Computed values

Formula, System, Functional, Remark, Result
baddeleyite-type hafnium oxide, "Sc–Cu defect pair (Sc_Hf–Cu_i), charge-state-specific ground-state geometry", HSE, the supercell may bias an open shell's anisotropy; not checked against measurements, "ΔE_f (q = +1, E_F = E_VBM) at a hydrostatic volume change ΔV/V_0 = -1.5% 102 meV; ΔE_f (q = +1, E_F = E_VBM) at a hydrostatic volume change ΔV/V_0 = +1.5% -112 meV; formation energy at -2% (001) biaxial strain relative to the unstrained crystal, charge state +1, Fermi level at the valence band maximum 204 meV; formation energy at +2% (001) biaxial strain relative to the unstrained crystal, charge state +1, Fermi level at the valence band maximum -222 meV; change in defect formation energy at -1% strain under uniaxial stress along [100], charge state +1, Fermi level at the VBM 52 meV; change in defect formation energy at +1% strain under uniaxial stress along [100], charge state +1, Fermi level at the VBM -54 meV"
amorphous Si3N4 with 4.3 NH2 and 4.3 NH per nm², "etch step (*N)2(*NH)Si(OH) + H2O(g) → (*N)(*NH)Si(OH)2 + *NH (H2O breaking the Si-N back bond (to *N), with a neighbouring group of the surface as the proton's relay), at the Si that starts bonded to O at 1.64, N at 1.71, N at 1.79 and N at 1.86 Å, whose 1.86 Å bond breaks, 1.16 nm² cell", RPBE//r²SCAN+rVV10, "not checked against measurements; its edge-sharing tetrahedra may be unusually reactive; one patch of a glass that a learned potential made; one site of one small amorphous model; the surface is metastable, as it has a lower form", energy of the product state with respect to the non-interacting reactants -1.32 eV